Simulation summary

r²SCAN run on TiNb10 (C2/m), Sc substituting for Nb (site 1 of 5), 1 in 30 finished: DOS near EF (about ±0.4 eV) = 1.378 states/eV per atom
r²SCAN run on Cd8S3O2SeTe2 (Pmm2) (remark: doubtful: the cell and its end members may not have kept one structure) finished: alloy formation enthalpy from the Pmm2 parent compounds Cd8S5SeTe2 and Cd8O5SeTe2 = 51.42 meV atom⁻¹
rMS-RPBEl run on Ta3W4Cr (P4/mmm), Mn_Cr defect, 1/4 substitution finished: DOS near EF (about ±0.4 eV) = 0.533 states/eV per atom
HISS run on (10-10) SrIrRh2Ga4 surface (R-3m), 6.1 Å thick layer finished: WF = 3.9 eV